Task: estimate the revTPSS result for trigonal Ta3MoN2 (P-3m1) (P-3m1 chemical order, 25% hetero-pairs).
Answer: average DOS within approximately ±0.4 eV of the Fermi level 0.531 states/eV per atom

Task: estimate the TASK result for monoclinic GeBiSbTe4 (Cm).
Answer: calculated lowest direct band-gap energy E_dir 0.498 eV
Measurements on GeBiSbTe4 (trigonal, R-3m) find a band gap of 0.2 eV.

Task: estimate the r²SCAN result for orthorhombic Ba3Mg6Pt3Ag2Au (Fmm2) ((010) in-plane biaxial strain of -1.5%).
Answer: cell volume per atom 24.0 Å³ per atom

Q: What does r²SCAN+D3(BJ) give for trigonal HfZrTaTe6 (P3m1)?
A: The calculated VBM–CBM gap is 0.00 eV.